Calculated properties

With PBE, we obtain for ZnCdAl4O8 in F-43m an electron effective mass of 0.32 m_e.
With PBEsol, we obtain for Ca4AsSbO in I4mm an electron effective mass of 0.23 m_e.
Measurements on MoS2 (P63/mmc) find an electron mass of 0.85 m_e (approximate, electron-doped surface layer, density of order 1e13 cm-2, ARPES). With PBE+D3(BJ), we obtain for 3R-MoS2 in R3m an electron effective mass of 0.61 m_e.
With r2SCAN+rVV10, we obtain for a 2D sheet of SnPtS2Se2 in P2/m (3 ML) an electron effective mass of 0.56 m_e.
With GLLB-SC, we obtain for InGaSe2 in P63mc an electron effective mass of 0.11 m_e.
Calculations on a 2D sheet of Hf3ZrS8 in P-3m1 (1 monolayer) with revPBE yield an electron effective mass of 0.42 m_e.
With PBEsol, we obtain for Hf2SnGeSi2N8 in Pm an electron effective mass of 0.36 m_e.
Calculations on Mg2GeSiN4 in Pc with PBE yield an electron effective mass of 0.30 m_e.
With r²SCAN, we obtain for ZrTi2GeO8 in Pm an electron effective mass of 1.73 m_e.
With LAK, we obtain for Pb2GeSi3C6 in P31m an electron effective mass of 0.45 m_e.
Calculations on Sn2Ge2S3Te in Pm with LDA yield an electron effective mass of 0.34 m_e.
With PBEsol, we obtain for ZrSiGeO6 in P2 an electron effective mass of 0.75 m_e.